Q: What does DFT (r2SCAN) give for tetragonal VGeSb (I4mm, #107) (remark: without LO-TO splitting)?
A: The highest phonon wavenumber at q = 0 (without LO–TO splitting) is 231 cm^-1.

Q: What does DFT (LDA) give for NiAs-type PdTe (remark: without LO-TO splitting)?
A: The highest phonon wavenumber at q = 0 (without LO–TO splitting) is 191 cm^-1.